Simulation summary

Compound	Case	Functional	Remark	Total energy minus that of the AbBcA BaCcB-stacked structure [meV per unit cell]	Distance from the top atomic plane of the lower layer to the bottom atomic plane of the upper layer [angstrom]
a bilayer of α-In2Se3-type In2S3 (fourfold side up) on α-In2Se3-type In2S3 (fourfold side down) in AbBcA AcBbA stacking	at -4% biaxial strain, sites lettered from the bottom, anions in capitals	rev-vdW-DF2	not checked against measurements; a layer's own planes slip at some shifts, so it may keep its form only by symmetry	78.81	3.643